Computed values

## AlCuLaSi<sub>2</sub> (space group No. 107), lattice fixed to that of LaPtAlSi<sub>2</sub>
BLYP results
density of states within about 0.2 eV of the Fermi energy: 0.308 states/eV per atom

## BeCu<sub>2</sub>SnTe<sub>4</sub> (space group No. 82), uniaxially strained by -0.8% along [100]
HSE06 hybrid DFT results
volume: 27 A^3/atom